## ZnAl6SiN8 [Pm, #6], neutral N vacancy (site 5 of 6), 32-atom supercell, referenced to the pure elements
DFT (PBE) results
formation energy: 5.69 eV

## InAl5Sb6 [C222, #21], neutral H at an interstitial site, 24-atom supercell, referenced to the pure elements
PBE+D3(BJ) results
remark: doubtful: it includes the strain energy of another functional's geometry
formation energy: 1.24 eV

## alpha-LiAlO2 [R-3m], neutral Li vacancy, under -0.75% of biaxial strain in the (0001) plane ({111} on the underlying cubic axes), 28-atom cell, from the pure elements
r2SCAN+D4 results
remark: doubtful: it includes the strain energy of another functional's geometry
formation energy: 5.53 eV

## W2S3Se [P3m1, #156], neutral antisite Se on the W sublattice (next to 6 S), 24-atom supercell, referenced to the pure elements
PBE+D3(BJ) results
formation energy: 5.91 eV

## SnGeSi [P3m1, #156], neutral Ge vacancy (next to 1 Ge and 3 Sn), 24-atom supercell, referenced to the pure elements
DFT (r2SCAN) results
formation energy: 1.83 eV

## ZrO2 [P4_2/nmc, #137], neutral Zr self-interstitial, 24-site supercell, μ_O at the O-rich limit
MACE-MPA-0+D3(BJ) (machine-learned potential) results
formation energy: 14.44 eV

## Ti4C3N [Pm-3m, #221], neutral Ti vacancy (next to 4 C and 2 N), 32-atom supercell, referenced to the pure elements
DFT (PBEsol) results
formation energy: 7.33 eV

## MgZnSi2O6 [R3], neutral F interstitial, 40-atom cell, from the pure elements
SevenNet-l3i5 (machine-learned potential) results
formation energy: 1.72 eV

## Hf2SnSiO8 [I-4m2, #119], neutral antisite Sn on the Hf sublattice (8-fold site), 24-atom supercell, referenced to the pure elements
DFT (r2SCAN) results
remark: doubtful: it includes the strain energy of another functional's geometry
formation energy: 6.95 eV

## KTiO3 [Pmm2, #25], neutral H at an interstitial site, 30-atom supercell, referenced to the pure elements
SCAN results
remark: doubtful: it includes the strain energy of another functional's geometry
formation energy: -2.37 eV

## Ba4Mg2In2Si3Ge [Fmm2, #42], neutral antisite Ge on the Mg sublattice (next to 1 Ge and 2 Si), 24-atom supercell, referenced to the pure elements
DFT (PBEsol) results
formation energy: -0.43 eV

## RbNaH2O2 [Pm, #6], neutral antisite Na on the Rb sublattice, 48-atom supercell, referenced to the pure elements
DFT (PBEsol) results
remark: doubtful: it includes the strain energy of another functional's geometry
formation energy: 0.18 eV